[ωB97M-V//ωB97X-D3(BJ)] gaseous Ta(OH)3, name: trihydroxotantalum: Ta 5d character of the vertically ionized orbital = 58 %, Ta 6s character of the vertically ionized orbital = 40 %, RMS radius of the orbital vacated by vertical ionization = 1.6 Å